DFT results

When H at the asymmetric 52.2° grain boundary (3 -4 0)/(2 -11 10) (Σ75) in fcc Cu (energetically lowest configuration sampled, 8.34 solute atoms per square nanometre) is calculated with r2SCAN + Landauer transport (remark: this method missed its lab check on pure metals' clean boundaries; a lower structure may exist), the specific resistance added to the clean boundary's is 0.206 fΩ m², the specific resistance is 0.402 fΩ m², the mean electron reflection probability is 31.9 % and the Landauer conductance per area is 0.7949 ×10¹⁵ S/m².

When interstitial F at the asymmetric 52.2° grain boundary (3 -4 0)/(2 -11 10) (Σ75) in bcc Mo (site ranked 41 of 129 from the most stable by a learned potential, 0.67 solute atoms per nm²) is calculated with PBEsol + Landauer transport (remark: the same calculation in r2SCAN missed its lab check on pure metals' clean boundaries; it moved off that site as it relaxed), the specific resistance added to the clean boundary's is 0.039 fΩ m², the specific resistance is 0.945 fΩ m², the mean electron reflection probability (incident from the (3 -4 0) grain) is 53.8 %, the mean electron reflection probability (incident from the (2 -11 10) grain) is 53.1 % and the Landauer conductance per area is 0.5658 ×10¹⁵ S/m².